DFT results

Calculations on the (110) surface of Li$_{2}$AuSn (F-43m) (4.6 Å thick layer) with PBE+D3 (remark: doubtful: it includes the strain energy of another functional's geometry) yield a γ$_{surf}$ of 1.01 J m-2. Calculations on the (010) surface of Ge$_{2}$N$_{2}$O (Cmc2$_{1}$) (11.6 Å thick layer) with LDA yield an ionization potential (IP) of 6.79 eV. With optB88-vdW, we obtain for a neutral Ti vacancy defect in TiNb$_{2}$TaSi$_{4}$ (Pmm2) (32-atom host supercell, chemical potentials taken from the elemental phases) (remark: doubtful: it includes the strain energy of another functional's geometry) an energy of formation of 1.81 eV. With LDA, we obtain for the (010) surface of V$_{2}$O$_{5}$ (Pmmn) (5.8 Å thick layer) a γ$_{surf}$ of 0.89 J m-2. Calculations on the (101) surface of C16 Zr$_{2}$Ni (6.0 Å thick layer) with r²SCAN yield a γ$_{surf}$ of 1.85 J m-2. With PBE, we obtain for HfZrTi$_{2}$O$_{8}$ (P2) a mean nearest-neighbour (NN) distance of zirconium for a coordination number of 6 of 2.111 Å and a mean nearest-neighbour (NN) distance of hafnium for a coordination number of 6 of 2.091 Å. With PBE, we obtain for the (010) surface of CuIn$_{2}$ (C2/m) (8.9 Å thick layer) (remark: doubtful) a N(E) within ~0.2 eV of E$_{F}$ of 0.430 states/eV per atom. Calculations on the (001) surface of ZrGeO$_{4}$ (I4$_{1}$/a) (8.0 Å thick layer) with optB88-vdW (remark: doubtful: it includes the strain energy of another functional's geometry) yield a γ$_{surf}$ of 1.30 J m-2.